DFT results

Ca2AuN (Cmcm) | r²SCAN+rVV10 | formation energy per atom -0.94 eV atom⁻¹
Ag2MgGeTe4 (I-4), start: r²SCAN | G0W0 from r²SCAN | lowest direct QP gap from one-shot GW starting from r2SCAN 1.19 eV | G₀W₀/r²SCAN gap difference E_g(direct) − E_g(fundamental) 0.00 eV
SrRh2Si2 (I4/mmm) | r2SCAN meta-GGA | elongation ratio of the Wulff shape 1 | Wulff shape flatness 1.44 | largest {hkl} Wulff area fraction 38 % | average surface energy of the equilibrium crystal shape 1.35 J/m² | E_form (5 nm NP) -0.789 eV atom⁻¹ | sphericity Ψ of the equilibrium particle shape 0.94
(10-11)-oriented 1T-SiTe2 surface | r²SCAN+rVV10 | WF 5.30 eV
TaGa3 (I4/mmm) | DFT-LDA | magnetization M 0.00 μB/atom
Bi2O2Te (I4/mmm), face: (0 0 1) | a learned potential, on slabs that it relaxed and DFT didn't | ⟨γ⟩_Wulff (MLIP-relaxed slabs, not DFT-relaxed) 0.58 J/m² | fractional contribution of the dominant facet family to the Wulff surface area, using MLFF-relaxed rather than DFT-relaxed slabs 30 % | flatness of the Wulff construction from slabs optimized with a machine-learned interatomic potential and not with DFT 1.1 | equilibrium morphology elongation (slabs optimised with an ML potential, not with DFT) 1 | ECS sphericity from MLFF-relaxed slabs without DFT relaxation 0.97 | Wulff area fraction of {001} from slabs relaxed with a machine-learned potential and not with DFT 0.00 %
matlockite-type NdOCl | r²SCAN+rVV10 | calculated density 5.91 g cm⁻³
Zr2AgIn (P4/mmm) | r2SCAN meta-GGA | average vacancy-set energy 1.71 eV
(011)-oriented InGaSnO5 surface (Pnma) | r2SCAN meta-GGA | valence band maximum below the vacuum level 6.60 eV
MgV3O8 (P2_1/c) | r²SCAN+U (on a learned potential's structures, which DFT didn't relax again where its forces were small, with any size correction from that potential's own relaxations) | lowest energy barrier for long-range migration of interstitial Cu 0.608 eV
Li7W5O16 (P1) | r²SCAN+U+rVV10 | calculated electronic band gap 1.67 eV
Cu2GaAlSe2S2 (C2) | r2SCAN meta-GGA | splitting between the lowest and next conduction bands at the conduction band minimum 0.95 eV | closest approach in energy of the top valence band to the next lower band around the VBM 0.03 eV | hole effective mass in the lightest direction 0.85 m0 | hole effective mass in the heaviest direction 1.30 m0 | absolute VBM offset between spin channels 0.00 eV | energy separation between the highest and second-highest valence bands at the VBM k-point 0.08 eV
AgIrS2 (P2_1/m) | r2SCAN meta-GGA | G 29 GPa | tensile modulus 80 GPa
Co7Ni2 (P-31m), dilute Ge solute | r2SCAN meta-GGA | solution energy of Ge -0.20 eV | solution energy of Ge at the solubility limit 0.52 eV | lattice volume change per dissolved germanium atom 2.1 Å³
LaY5Ag4 (P4/mmm) | r2SCAN meta-GGA | G 27 GPa | tensile modulus 69 GPa
(010)-oriented ZrCuCd surface (Cmcm) | r2SCAN meta-GGA | E_surf 1.16 J/m²